Computed values

1. Si•(O₂Si) dangling bond near the Si(110)/SiO₂ boundary, 1.4 Å into the amorphous SiO2 from interface 1, total charge 0, reaction: Si-H → bare Si + H in a nearby bond: DFT-r2SCAN (remark: one path at one site in one model; the bonds that change differ from those named; the same calculation in HSE06 missed its lab check) energy difference between final and initial states, E_f − E_i 2.53 eV